Task: estimate the DFT-PBEsol result for ordered NaMg<sub>0.5</sub>Zn<sub>0.5</sub>Sb (P-4m2).
Answer: highest zone-centre vibration of the computed cell 248.8 cm⁻¹

Task: estimate the r2SCAN+D3(BJ) result for Rh<sub>2</sub>CdLi<sub>3</sub> (Cmmm).
Answer: density of states within about 0.2 eV of the Fermi level 0.413 states/eV per atom

Q: What does DFT-PBEsol give for HfPd<sub>6</sub>Zn (P4/mmm) (+0.75% equibiaxial strain in (001)) (remark: without LO-TO splitting)?
A: The highest zone-center phonon frequency is 215 cm-1.

Task: estimate the DFT-PBEsol result for ordered AlAs<sub>0.4</sub>Sb<sub>0.6</sub> (I-4m2) (-1% equibiaxial strain in (001)).
Answer: volume 26.4 Å³/atom

Task: estimate the HSE06+D3(BJ) result for Hg<sub>2</sub>AsI<sub>2</sub> (P-1) (in the unit cell of Hg<sub>2</sub>SbI<sub>2</sub>).
Answer: computed band gap 2.40 eV

Task: estimate the DFT-PBEsol result for AuInSn (P4<sub>2</sub>/mmc).
Answer: phonon-limited resistivity at 300 K 12.9 μΩ cm

Task: estimate the DFT-r2SCAN result for ordered In<sub>0.5</sub>Al<sub>0.25</sub>Ga<sub>0.25</sub>P<sub>0.75</sub>As<sub>0.25</sub> (Cm) (+1% equibiaxial strain in (010)).
Answer: volume 23.9 Å³/atom

Task: estimate the r2SCAN+rVV10 result for Cd<sub>2</sub>MnS<sub>3</sub> (P6<sub>3</sub>mc) (+3% equibiaxial strain in (11-20), other strain components zero) (remark: not the ground state).
Answer: largest spin moment on one atom 4.519 μB

Task: estimate the HISS result for Y<sub>2</sub>MnCo<sub>2</sub> (Immm) (remark: doubtful: it relaxed to a cell whose proportions differ from the given one's by over 8%).
Answer: computed band gap 0.00 eV

Task: estimate the rVV10 result for TaCdI<sub>4</sub> (C2/m) (remark: doubtful: the cells may be in different spin or electronic states, so their differences needn't come from the stated change; without LO-TO splitting).
Answer: highest zone-center phonon frequency 159 cm-1

Task: estimate the DFT-PBEsol result for W2IrCo (P4/mmm) (on the lattice of W2IrRh).
Answer: resistivity times mean free path, ρλ (in the basal plane) 7.664 10⁻¹⁶ Ω m² and resistivity times mean free path, ρλ (along c) 13.09 10⁻¹⁶ Ω m²

Task: estimate the HSE12s result for Na2TlPSe4 (I-42m).
Answer: mean electron effective mass 1.78 m_e

Q: What does DFT-r2SCAN give for CsKPdO<sub>2</sub> (C2/m)?
A: The formation energy is -1.10 eV/atom.

Task: estimate the PET-OMAD-S (machine-learned potential) result for MgZnSi (P-62m).
Answer: bulk modulus 72 GPa

Q: What does HISS give for Y<sub>3</sub>AuZn<sub>2</sub> (P4/mmm)?
A: The computed band gap is 0.00 eV.

Q: What does DFT-PBEsol give for Li<sub>8</sub>Po<sub>3</sub>Te (Pm-3m)?
A: The longitudinal speed of sound in a polycrystal is 3.147 km/s, the transverse speed of sound in a polycrystal is 1.865 km/s and the elastic Debye temperature is 213.6 K.

Q: What does PET-OMAD-S (machine-learned potential) give for CaAu2In (Fm-3m)?
A: The longitudinal speed of sound in a polycrystal is 2.999 km/s, the transverse speed of sound in a polycrystal is 1.338 km/s and the elastic Debye temperature is 164.2 K.

Task: estimate the DFT (LDA) result for VTaC (R3m).
Answer: volume 12.1 Å³/atom

Q: What does DFT-PBEsol give for TiNiAl<sub>2</sub> (P4/mmm)?
A: The volume is 13.7 Å³/atom.

Q: What does MACE-MPA-0 (machine-learned potential) give for BaPt<sub>3</sub>Ag<sub>2</sub> (P6/mmm) (remark: without LO-TO splitting)?
A: The highest zone-center phonon frequency is 180 cm-1.

Q: What does PET-MAD-S 1.6+D3(BJ) (machine-learned potential) give for Cs2KLaI6 (Fm-3m)?
A: The highest zone-centre vibration of the computed cell is 159.5 cm⁻¹.

Task: estimate the AM05+U result for BaPt<sub>4</sub>O<sub>8</sub> (R-3m) (remark: doubtful: a missing or small moment may come from starting with too little spin, or none).
Answer: density of states within about 0.4 eV of the Fermi level 0.689 states/eV per atom

Q: What does DFT (LDA) give for B<sub>5</sub>N<sub>4</sub>Sb (I-4)?
A: The formation energy is -0.38 eV/atom.

Q: What does MACE-MPA-0 (machine-learned potential) give for Ca<sub>3</sub>AlO (Pm-3m)?
A: The bulk modulus is 49 GPa.

Q: What does DFT-r2SCAN give for ordered Al<sub>0.6</sub>Ga<sub>0.4</sub>As (R3m)?
A: The computed band gap is 1.48 eV.

Q: What does DFT-r2SCAN give for Mg3AgZn2 (P4/mmm)?
A: The formation energy is -0.11 eV/atom.

Q: What does DFT-PBEsol give for Cs3WO3F3 (R3)?
A: The lowest optical phonon at the zone centre (negative if imaginary) is 42.45 cm⁻¹, the mean electronic relative permittivity is 2.770, the long-wavelength refractive index (mean over directions) is 1.664 and the birefringence (extraordinary less ordinary index) is -0.063.

Q: What does DFT-HSE06 give for Cd3Hg2SeTe4 (R3m)?
A: The volume is 34.1 Å³/atom.

Q: What does DFT-r2SCAN give for Ca<sub>2</sub>Ru (Fm-3m)?
A: The lowest optical phonon at the zone centre (negative if imaginary) is 136.8 cm⁻¹.

Task: estimate the DD-PBE0 result for ordered Ga<sub>0.25</sub>Al<sub>0.75</sub>P (P3m1).
Answer: computed band gap 2.44 eV

Q: What does PET-MAD-S 1.6 (machine-learned potential) give for K2SnWO6 (Fm-3m)?
A: The longitudinal speed of sound in a polycrystal is 7.159 km/s, the transverse speed of sound in a polycrystal is 4.214 km/s and the elastic Debye temperature is 596.5 K.

Q: What does DFT-r2SCAN give for TiMo<sub>2</sub>B<sub>4</sub> (Immm)?
A: The formation energy is -0.76 eV/atom.